First-principles data

Crystal, Space group, Case, Functional, Remark, Result
Zn₂CdMgO₄, I4̄m2, +3% biaxial strain parallel to (001), LDA, -, mean atomic volume 10.6 Å3/atom
La2ZnNiSb2, P-6m2, -, PET-OMat-S (machine-learned potential), -, "stiffness matrix element C44 48.72 GPa; ν (Hill average) 0.281; speed of sound (longitudinal, polycrystalline) 4.114 km/s; polycrystalline transverse sound velocity 2.271 km/s; elastic Debye temperature θ_D 257.9 K"
Al₃PdZr₃Si₂, P6̄2m, -, HSE06, without LO-TO splitting, top zone-centre optical mode 357 cm⁻¹
AgCr2BiCl8, I422, -, HSE06, not the ground state, theoretical bandgap energy 3.22 eV
PtGaAgZn, P4mm, -, AM05, doubtful, mean Fermi velocity ⟨v_F⟩ 8.879 10⁵ m/s
Sc3Ir3Rh3AlGa2, Imm2, -, BEEF-vdW, -, E_form -0.95 eV atom⁻¹
rocksalt InTe, -, "(111) biaxial strain, ε_∥ = +2.4%, ε_⊥ = 0", r²SCAN, without LO-TO splitting, top zone-centre optical mode 69 cm⁻¹
rock-salt BaO, Fm-3m, -2.4% biaxial strain in the (001) plane, rigid-ion Morse (force field), -, strain energy 12.46 meV per atom; mean in-plane normal stress in the tension-positive convention -4.278 GPa
AlGa₂InSb₄, P3m1, -, PET-MAD-S 1.6 (machine-learned potential), without LO-TO splitting, top zone-centre optical mode 316 cm⁻¹
MgZnO2, Pmmn, +1.5% biaxial strain in the (100) plane, rigid-ion Morse (force field), -, strain energy 4.563 meV per atom; mean in-plane normal stress in the tension-positive convention 5.134 GPa
AuPd₂, I4/mmm, -, HSE12, without LO-TO splitting, top zone-centre optical mode 182 cm⁻¹
ordered In₁.₅Al₀.₅S₃, Cm, -, r²SCAN+D3(BJ), without LO-TO splitting, top zone-centre optical mode 545 cm⁻¹
ThHfCl₈, I4̄m2, -, PET-OMat-S (machine-learned potential), -, mean atomic volume 25.9 Å3/atom
Al₂PtNi, Fm3̄m, -, EAM (force field), -, mean atomic volume 13.8 Å3/atom
Cu₂RuNb, P4/mmm, -, HISS+SOC, -, average DOS within approximately ±0.2 eV of the Fermi level 0.537 states/eV per atom; mean Fermi velocity ⟨v_F⟩ 4.281 10⁵ m/s
BaSBr, Immm, -, PBEsol, without LO-TO splitting, top zone-centre optical mode 488 cm⁻¹